Computed values

In4AlP3N2 [Cm, No. 8] by HISS (remark: doubtful: it includes the strain energy of another functional's geometry) -> In4AlP5–In4AlN5 mixing energy (Imm2 endmembers as reference) 130.3 meV atom⁻¹